First-principles data

otherwise H-terminated In₀.₂₅Ga₀.₇₅N(0001), reaction CH3* + H* → CH4(g) (recombinative desorption) at two neighbouring top atoms (Ga-CH3 and Ga-H), 75% H coverage of the top-layer atoms, lateral cell area 1.11 nm² by rev-vdW-DF2//r²SCAN+rVV10 (remark: not checked against measurements; one random arrangement of the alloy) → ΔE_rxn (separated products) 1.66 eV, reaction energy ΔE before by-product desorption, products adsorbed 1.49 eV, desorption energy E_des (gaseous product) 0.18 eV